Relaxed structures from a DFT study of Ti at the Σ17 (410)[001] symmetric tilt grain boundary in fcc Cu

They can include metastable forms and reference structures, such as a clean host or a free molecule. Learned potentials proposed many of the starting structures, and made any amorphous part.

A bicrystal and its third vector (Cu161Ti, net moment 1 μB), relaxed in r2SCAN:
162
Lattice="5.3635 -7.3714 0 5.3635 7.3714 0 0 -0.0001 24.0089" pbc="T T T"
Cu 3.578 -4.215 -0.001
Cu 7.16 -4.215 -0.001
Cu 1.792 -2.363 -0.001
Cu 5.369 -2.368 -0.001
Cu 8.946 -2.363 -0.001
Cu 3.58 -0.563 -0.001
Cu 7.157 -0.563 -0.001
Cu 5.369 3.158 -0.001
Cu 5.369 6.813 -0.001
Cu 5.369 -5.79 1.153
Cu 3.585 1.577 1.153
Cu 7.152 1.577 1.153
Cu 1.794 -0.204 1.534
Cu 5.369 -0.211 1.534
Cu 8.943 -0.204 1.534
Cu 3.58 -2.047 1.855
Cu 7.158 -2.047 1.855
Cu 5.369 5.329 1.855
Cu 5.369 -3.659 2.199
Cu 3.583 3.711 2.198
Cu 7.154 3.711 2.198
Cu 1.794 2.007 2.739
Cu 5.369 2.006 2.746
Cu 8.943 2.007 2.739
Cu 5.369 -7.176 3.211
Cu 3.583 0.19 3.213
Cu 7.154 0.19 3.213
Cu 5.368 -1.554 3.626
Cu 1.794 -1.55 3.62
Cu 8.943 -1.549 3.62
Cu 3.58 -3.253 4.034
Cu 7.157 -3.253 4.034
Cu 5.369 4.122 4.035
Cu 5.368 -4.966 4.447
Cu 3.578 2.402 4.447
Cu 7.159 2.402 4.447
Cu 5.368 0.648 4.907
Cu 1.794 0.653 4.905
Cu 8.943 0.653 4.905
Cu 3.581 -1.102 5.369
Cu 7.155 -1.102 5.369
Cu 5.368 6.277 5.363
Cu 5.368 -2.829 5.799
Cu 3.579 4.545 5.789
Cu 7.158 4.545 5.789
Cu 3.581 -4.546 6.203
Cu 7.156 -4.546 6.203
Cu 5.368 2.818 6.189
Cu 5.368 -6.269 6.626
Cu 3.582 1.095 6.625
Cu 7.154 1.096 6.625
Cu 1.792 -0.65 7.078
Cu 5.368 -0.659 7.087
Cu 8.944 -0.65 7.077
Cu 5.368 4.959 7.524
Cu 3.581 -2.408 7.551
Cu 7.155 -2.408 7.55
Cu 5.368 -4.12 7.969
Cu 3.588 3.246 7.953
Cu 7.148 3.246 7.953
Cu 5.368 1.54 8.372
Cu 1.793 1.554 8.369
Cu 8.943 1.554 8.368
Cu 3.577 -0.197 8.774
Cu 7.159 -0.197 8.774
Cu 5.368 7.18 8.771
Cu 1.769 -2.001 9.228
Cu 8.966 -2 9.225
Cu 5.369 -2.022 9.285
Cu 3.55 -3.71 9.808
Cu 7.187 -3.71 9.808
Cu 5.367 3.66 9.798
Cu 5.368 -5.305 10.148
Cu 3.596 2.024 10.134
Cu 7.139 2.025 10.134
Cu 1.779 0.223 10.45
Cu 8.957 0.224 10.449
Cu 5.368 0.174 10.469
Cu 3.514 -1.554 10.834
Cu 7.225 -1.555 10.835
Cu 5.365 5.797 10.846
Cu 5.368 -6.802 12.004
Ti 5.368 -3.121 12.003
Cu 3.585 0.548 12.004
Cu 7.151 0.549 12.004
Cu 1.831 2.324 12.003
Cu 8.905 2.324 12.004
Cu 5.368 2.359 12.004
Cu 3.569 4.201 12.008
Cu 7.166 4.201 11.994
Cu 3.511 -1.556 13.171
Cu 7.223 -1.555 13.172
Cu 5.37 5.796 13.16
Cu 5.368 0.173 13.538
Cu 1.779 0.223 13.557
Cu 8.957 0.223 13.557
Cu 5.368 -5.305 13.859
Cu 3.596 2.024 13.873
Cu 7.139 2.024 13.873
Cu 3.549 -3.71 14.199
Cu 7.187 -3.71 14.199
Cu 5.368 3.659 14.209
Cu 5.367 -2.023 14.721
Cu 1.77 -2.001 14.782
Cu 8.966 -2.001 14.78
Cu 3.577 -0.197 15.233
Cu 7.158 -0.197 15.233
Cu 5.368 7.179 15.236
Cu 5.368 1.539 15.635
Cu 1.793 1.554 15.639
Cu 8.943 1.553 15.639
Cu 5.368 -4.12 16.038
Cu 3.588 3.246 16.054
Cu 7.148 3.245 16.054
Cu 3.581 -2.409 16.456
Cu 7.155 -2.409 16.456
Cu 5.368 4.959 16.483
Cu 5.368 -0.66 16.92
Cu 8.944 -0.65 16.929
Cu 1.792 -0.65 16.93
Cu 5.368 -6.269 17.382
Cu 3.582 1.095 17.382
Cu 7.154 1.095 17.382
Cu 3.581 -4.547 17.804
Cu 7.156 -4.547 17.804
Cu 5.368 2.818 17.818
Cu 5.368 -2.83 18.208
Cu 3.579 4.545 18.218
Cu 7.158 4.545 18.218
Cu 3.581 -1.102 18.638
Cu 7.155 -1.102 18.638
Cu 5.368 6.277 18.644
Cu 5.368 0.648 19.1
Cu 1.794 0.652 19.102
Cu 8.943 0.652 19.102
Cu 5.368 -4.966 19.56
Cu 3.578 2.402 19.56
Cu 7.159 2.402 19.56
Cu 3.58 -3.253 19.974
Cu 7.156 -3.253 19.974
Cu 5.368 4.122 19.972
Cu 5.368 -1.554 20.381
Cu 1.794 -1.55 20.387
Cu 8.943 -1.55 20.387
Cu 5.368 -7.177 20.796
Cu 3.583 0.19 20.794
Cu 7.154 0.19 20.794
Cu 1.794 2.007 21.268
Cu 5.369 2.006 21.261
Cu 8.943 2.007 21.268
Cu 5.368 -3.659 21.808
Cu 3.583 3.711 21.809
Cu 7.154 3.711 21.809
Cu 3.58 -2.047 22.152
Cu 7.157 -2.047 22.152
Cu 5.369 5.329 22.152
Cu 1.794 -0.204 22.473
Cu 5.369 -0.211 22.473
Cu 8.943 -0.204 22.473
Cu 5.369 -5.79 22.854
Cu 3.585 1.577 22.854
Cu 7.152 1.577 22.853

A bicrystal and its third vector (Cu53Ti), relaxed in r2SCAN:
54
Lattice="3.5757 0 0 -1.7878 7.3714 0 -0.0001 0.0001 24.0371" pbc="T T T"
Cu 1.791 3.158 0.001
Cu 0.003 5.006 0
Cu 1.791 6.809 0
Cu 0.003 1.578 1.155
Cu 0.003 7.166 1.537
Cu 1.791 5.326 1.856
Cu 0.003 3.712 2.203
Cu 1.791 2.01 2.742
Cu 0.003 0.196 3.215
Cu 0.003 5.825 3.626
Cu 1.791 4.125 4.037
Cu 0.003 2.409 4.45
Cu 1.791 0.656 4.906
Cu 1.791 6.277 5.371
Cu 0.003 4.549 5.795
Cu 1.791 2.824 6.202
Cu 0.003 1.101 6.626
Cu 0.003 6.716 7.079
Cu 1.791 4.955 7.544
Cu 0.003 3.245 7.961
Cu 1.791 1.55 8.369
Cu 1.791 7.176 8.763
Cu 0.003 5.361 9.251
Cu 1.791 3.665 9.825
Cu 0.003 2.033 10.142
Cu 1.791 0.214 10.449
Cu 1.791 5.848 10.836
Cu 0.003 0.554 12.019
Cu 1.791 2.297 12.019
Ti 0.003 4.254 12.018
Cu 1.791 5.848 13.201
Cu 1.791 0.214 13.588
Cu 0.003 2.033 13.895
Cu 1.791 3.665 14.212
Cu 0.003 5.361 14.786
Cu 1.791 7.176 15.274
Cu 1.791 1.551 15.668
Cu 0.003 3.245 16.075
Cu 1.791 4.955 16.493
Cu 0.003 6.717 16.958
Cu 0.003 1.101 17.411
Cu 1.791 2.825 17.835
Cu 0.003 4.549 18.242
Cu 1.791 6.278 18.665
Cu 1.791 0.656 19.131
Cu 0.003 2.409 19.587
Cu 1.791 4.126 19.999
Cu 0.003 5.826 20.411
Cu 0.003 0.196 20.822
Cu 1.791 2.01 21.295
Cu 0.003 3.713 21.833
Cu 1.791 5.327 22.18
Cu 0.003 7.167 22.5
Cu 0.003 1.579 22.883
